Simulation summary

At the HSE06 level, NbMnCdZnO₆ (P1) shows a mean separation ⟨d⟩ between cadmium and its 3 closest neighbors of 2.166 Å.
At the r2SCAN level, In₅CdPd₂ (Amm2) shows a mean separation ⟨d⟩ between cadmium and its 3 closest neighbors of 2.867 Å.
At the r2SCAN level, Ba5ZnCd5 (Amm2) shows a mean separation ⟨d⟩ between cadmium and its 3 closest neighbors of 3.050 Å.